{"formula": "Mg14ZnIn", "sg": "P4/mmm", "xc": "r2SCAN", "ħω_ph at 50% of cumulative ρ(77 K) [meV]": 10}